DFT results

With r²SCAN+rVV10, we obtain for FeSc2TaS6 (R3) an energy of formation of -1.53 eV per atom.

With r²SCAN+rVV10, we obtain for monoclinic V-Cu-Bi compound VCu$_{2}$Bi (Pm, No. 6) an energy of formation of 0.02 eV per atom.

With r²SCAN+rVV10, we obtain for cubic FrAcPo$_{2}$ (Fm$\bar{3}$m, No. 225) an energy of formation of -1.21 eV per atom.

Calculations on orthorhombic VOF (vanadium(III) oxyfluoride) (Pmn2$_{1}$, No. 31) with r²SCAN+U yield an energy of formation of -2.84 eV per atom.

With DFT (PBEsol), we obtain for monoclinic CoPd$_{2}$Te$_{2}$ (cobalt palladium telluride) (C2, No. 5) an energy of formation of -0.20 eV per atom.

With r²SCAN+rVV10, we obtain for Pt2Se (P21/m) an energy of formation of -0.02 eV per atom.

With r²SCAN+rVV10, we obtain for SbBSeS3 (P212121) an energy of formation of -0.24 eV per atom.

In the lab, In2Te3 (F-43m) shows a formation enthalpy of -192 kJ/mol, or -0.398 eV/atom. Calculations on monoclinic In$_{2}$Te$_{3}$ (indium(III) telluride) (C2/m, No. 12) (non-spin-polarized) with r²SCAN+rVV10 yield an energy of formation of -0.38 eV per atom.

Calculations on orthorhombic Pt$_{3}$Al$_{2}$Se$_{6}$ (platinum aluminum selenide) (Pnnm, No. 58) (non-spin-polarized) with r²SCAN+rVV10 yield an energy of formation of -0.68 eV per atom.

With r2SCAN meta-GGA, we obtain for α-Na$_{2}$PtO$_{3}$ an energy of formation of -1.33 eV per atom.

With r2SCAN meta-GGA, we obtain for Nb2MoO6 (Pna21) an energy of formation of -2.57 eV per atom.

Calculations on orthorhombic ZrSn$_{2}$O$_{6}$ (zirconium tin oxide) (Pbcn, No. 60) with r²SCAN+rVV10 yield an energy of formation of -2.53 eV per atom.

With r²SCAN+rVV10, we obtain for monoclinic SbAsSe$_{4}$ (P2$_{1}$, No. 4) an energy of formation of -0.16 eV per atom.

With r2SCAN meta-GGA, we obtain for orthorhombic MoB$_{2}$O$_{6}$ (Pmn2$_{1}$, No. 31) an energy of formation of -2.30 eV per atom.

With r²SCAN+rVV10, we obtain for orthorhombic Y$_{3}$ScCu$_{4}$Ge$_{2}$Si$_{2}$ (Cmc2$_{1}$, No. 36) an energy of formation of -0.73 eV per atom.

Calculations on monoclinic Ta$_{2}$W$_{2}$O$_{9}$ (tantalum tungsten oxide) (C2/m, No. 12) with r²SCAN+U yield an energy of formation of -2.53 eV per atom.